{"compound": "bare W(110) versus amorphous Si3N4 with 4.3 NH2 and 4.3 NH per nm²", "system": "initial uptake of HfCl4 after the inhibitor benzenethiol (100 Pa; a full layer wherever it stays), precursor at 10 Pa", "method": "transition-state theory on rev-vdW-DF2//r2SCAN+rVV10 (no better than guessing on published processes)", "remark": "this method missed its lab check on sticking probabilities; first steps on ideal surfaces, not a film's selectivity; one patch of a glass that a learned potential made; the limits are for a further step that takes 1 s or no time; the slab has a lower form; this approach missed its lab check on selectivity; uptake on Si3N4 may be too high; uptake on W(110) may be too high", "log10 uptake-rate ratio, W(110) over Si3N4, at 150 °C (lower bound)": -6.9, "log10 uptake-rate ratio, W(110) over Si3N4, at 250 °C (lower bound)": -9.0, "log10 uptake-rate ratio, W(110) over Si3N4, at 350 °C (lower bound)": -10.4, "upper bound on log10 of the uptake-rate ratio, W(110) to Si3N4, at 150 °C": 0.0, "upper bound on log10 of the uptake-rate ratio, W(110) to Si3N4, at 250 °C": 0.0, "upper bound on log10 of the uptake-rate ratio, W(110) to Si3N4, at 350 °C": 0.0}